| crystal | space group | system | method | result |
|---|---|---|---|---|
| single Sr atom on freestanding 1T-ZrS2 monolayer with one S vacancy in the top S layer | - | as adsorbed, incident from above | r2SCAN+rVV10 | Sr Bader charge 1.46 e; distance of closest approach between Sr and S atoms 2.89 Å; distance of closest approach between Sr and Zr atoms 3.63 Å |
| monoclinic zirconium dioxide | P21/c | germanium incorporated on the zirconium sublattice paired with strontium incorporated on the zirconium sublattice (GeZr–SrZr), charge -2, atom: Sr with 7 O at 2.30 to 2.54 Å, part of the defect | r2SCAN meta-GGA | net Bader charge on Sr in the ground state 1.59 e |
| single Sr adatom on suspended monolayer 1H (trigonal prismatic) MoS2 with one Mo site occupied by Nb | - | at the site where it adsorbs | r2SCAN+rVV10 | Sr Bader charge 1.58 e; distance of closest approach between Sr and S atoms 2.77 Å; distance of closest approach between Sr and Nb atoms 3.56 Å |